Calculations on antifluorite Li2Te (#225) ((001) plane strained biaxially by -1%) with LC-ωPBE yield a lowest optical phonon at the zone centre (negative if imaginary) of 272.9 cm⁻¹. With DFT-PBEsol, we obtain for ZnTeO4 (#13) (lattice parameters set to ZnWO4 values) a lowest optical phonon at the zone centre (negative if imaginary) of 125.5 cm⁻¹. With PET-OMat-S (machine-learned potential), we obtain for MgSc2SnN4 (#121) a lowest optical phonon at the zone centre (negative if imaginary) of 183.3 cm⁻¹. Calculations on Ba2ScO3F (#129) with SevenNet-l3i5+D3(BJ) (machine-learned potential) yield a lowest optical phonon at the zone centre (negative if imaginary) of 43.57 cm⁻¹.